{"compound": "orthorhombic ordered CdSe₀.₂₅S₀.₇₅", "space_group": "#38", "method": "DFT-HSE06", "ΔH_mix relative to CdSe (P42/mnm) and CdS (P42/mnm) [meV/atom]": 4.678}
{"compound": "Cd4Se3S", "space_group": "Amm2", "method": "DFT-r2SCAN", "ΔH_mix relative to CdSe (P42/mnm) and CdS (P42/mnm) [meV/atom]": 4.316}